Calculated properties

formula, case, functional, remark, "core-level Hf 4f7/2 binding energy (from the vacuum level of the adsorbate-free surface, calibrated to one measured line) [eV]"
fluorinated (-111) facet of m-HfO2 (θ_F = 18.3 nm⁻²), "surface Hf atom (bonded to 4 F and O, and to 2 N of the adsorbate; 0.4 Å above the adsorbate-free surface's top heavy atom) beside intact adsorbed Ta(NMe2)5, areal coverage of 0.76 per square nanometer", r2SCAN ΔSCF on r2SCAN+rVV10 geometries, "its lab check passed, but had no case like this; the surface is metastable, as it has a lower form; its calibration, in a metal, may not carry over; a bond of the surface opens; less sure for a transition metal in a compound", 24.55